r²SCAN+rVV10 predicts that a Pt-for-Zn substitution (PtZn) in ZnSiO<sub>3</sub> ilmenite (with 7.14% platinum) has a total spin magnetic moment of the cell of 2 μ_B and a highest spin magnetic moment among all atomic sites of 1.274 μ_B. GAM predicts that a H-for-O substitution (HO) (3-fold site) in orthorhombic CuGeO<sub>3</sub> (1/18 substitution) (remark: not the ground state) has a total spin magnetic moment of the cell of 5 μ_B and a highest spin magnetic moment among all atomic sites of 0.587 μ_B.